Calculated properties

crystal  space group  case  theory  remark  result
bixbyite diindium trioxide  Ia-3, #206  missing O atom neighboring N on the O site, net magnetization 1 μB (q = +2), 0 μB (q = +1), metastable geometry for q = +2  DFT (r2SCAN)  one charge is never the lowest (negative U); the host also self-traps holes; such barriers missed their lab check, and real ones can be far lower  height of the crossing point above the initial-state minimum in the configuration coordinate diagram, hole capture at q = +1 0.07 eV
m-hafnium(IV) oxide  -  missing O atom neighboring a missing Hf atom, O site, CN = 3 (Hf), d_avg = 2.08 Å, M = 1 μB (q = -1), 0 μB (q = -2)  HISS  one charge is never the lowest (negative U); such barriers missed their lab check, and real ones can be far lower  classical electron-capture energy barrier from the crossing of the configuration-coordinate curves, initial charge -1 1.21 eV; Eb (Marcus), electron capture, q = -1 1.09 eV
InGaZnO4  P2/m  Hf on In's site next to interstitial F, with its cations ordered, on the In site with 6 O neighbours at a mean 2.19 Å, net spin 1 μB at charge +1 and 0 μB at charge 0, in a metastable form at charge 0  DD-r²SCAN  such barriers missed their lab check, and real ones can be far lower  classical electron-capture energy barrier from the crossing of the configuration-coordinate curves, initial charge +1 0.02 eV; Eb (Marcus), electron capture, q = +1 0.03 eV; nonradiative hole capture barrier in the Marcus approximation, charge state 0 before capture 0.01 eV
quartz (silicon(IV) oxide)  P3221, #154  F at an interstitial site neighboring Hf on the Si site, net magnetization 0 μB (q = +1), 1 μB (q = 0), metastable geometry for q = +1  HISS  the same atoms are lower as another defect; a lower electronic state was found; one vibration describes it poorly; such barriers missed their lab check, and real ones can be far lower  height of the crossing point above the initial-state minimum in the configuration coordinate diagram, hole capture at q = 0 0.67 eV
cubic Y2O3  Ia-3  Bi on Y's site, on the Y site with 6 O neighbours at a mean 2.28 Å, net spin 0 μB at charge -2 and 1 μB at charge -3, in a metastable form at charge -3  DD-r²SCAN  one charge is never the lowest (negative U); such barriers missed their lab check, and real ones can be far lower  classical electron-capture energy barrier from the crossing of the configuration-coordinate curves, initial charge -2 0.20 eV
wurtzite aluminium nitride  P63mc, #186  native Al interstitial, net spin moment: 0 μB for charge +1, 1 μB for charge 0  HISS  such barriers missed their lab check, and real ones can be far lower  classical electron-capture energy barrier from the crossing of the configuration-coordinate curves, initial charge +1 0.00 eV; Eb (Marcus), electron capture, q = +1 0.00 eV
diamond cubic elemental silicon  Fd-3m, #227  C at an interstitial site neighboring substitutional Al, net magnetization 0 μB (q = +1), 1 μB (q = 0), metastable geometry for q = +1  DFT (r2SCAN)  the same atoms are lower as another defect; one charge would lose its carrier to a band; such barriers missed their lab check, and real ones can be far lower  height of the crossing point above the initial-state minimum in the configuration coordinate diagram, hole capture at q = 0 0.27 eV; nonradiative hole capture barrier in the Marcus approximation, charge state 0 before capture 0.33 eV
wurtzite ZnO  P63mc  N on O's site next to interstitial H, net spin 1 μB at charge +1 and 0 μB at charge 0, in a metastable form at charge +1  HISS  the carrier changes its orbital on the way; one vibration describes it poorly; such barriers missed their lab check, and real ones can be far lower  classical electron-capture energy barrier from the crossing of the configuration-coordinate curves, initial charge +1 0.82 eV; Eb (Marcus), electron capture, q = +1 0.37 eV; nonradiative hole capture barrier in the Marcus approximation, charge state 0 before capture 0.04 eV
beta-gallium sesquioxide  C2/m, #12  missing O atom neighboring Zr on the Ga site, with the Ga site 6-coordinated by O (⟨d⟩ = 2.00 Å) and the O site 3-coordinated by Ga (⟨d⟩ = 1.87 Å), net spin moment 0 μ_B at q = +1, 1 μ_B at q = 0  DFT (r2SCAN)  the pair isn't bound at some charges; one charge would lose its carrier to a band; such barriers missed their lab check, and real ones can be far lower  classical electron-capture energy barrier from the crossing of the configuration-coordinate curves, initial charge +1 0.36 eV
ordered Hf0.5Zr0.5O2  Pc, #7  S on the O site, at an O site coordinated by 2 Hf and 2 Zr (mean distance 2.19 Å), magnetic moment 1 μB in charge state +5 and 0 μB in charge state +4, metastable configuration in charge state +4  DFT (r2SCAN)  it has rearranged away from the named sites; one charge is never the lowest (negative U); an unsure charge correction; one vibration describes it poorly; a lower structure may be missing; the host also self-traps holes; from an extrapolated curve; such barriers missed their lab check, and real ones can be far lower  height of the crossing point above the initial-state minimum in the configuration coordinate diagram, hole capture at q = +4 0.40 eV; nonradiative hole capture barrier in the Marcus approximation, charge state +4 before capture 0.28 eV
sinoite (disilicon dinitride oxide)  -  Fe on the Si site, net spin moment: 3 μB for charge +1, 4 μB for charge 0  HISS  the spin is unsure; such barriers missed their lab check, and real ones can be far lower  height of the crossing point above the initial-state minimum in the configuration coordinate diagram, hole capture at q = 0 0.02 eV; nonradiative hole capture barrier in the Marcus approximation, charge state 0 before capture 0.02 eV
alpha-aluminum(III) oxide  R-3c, #167  Si on the Al site, net spin moment: 1 μB for charge -2, 0 μB for charge -3  hybrid DFT (HSE06)  one vibration describes it poorly; such barriers missed their lab check, and real ones can be far lower  classical electron-capture energy barrier from the crossing of the configuration-coordinate curves, initial charge -2 0.58 eV; Eb (Marcus), electron capture, q = -2 0.40 eV